Calculated properties

Q: What does DFT (r2SCAN) give for Hf5TaSi4 (No. 83)?
A: The absorption cross section per particle volume (C_abs/V) for a small sphere immersed in water, 400 to 700 nm is 14 μm²/μm³ and the absorption cross section per particle volume (C_abs/V) for a small sphere immersed in water, 700 to 1350 nm is 5.8 μm²/μm³.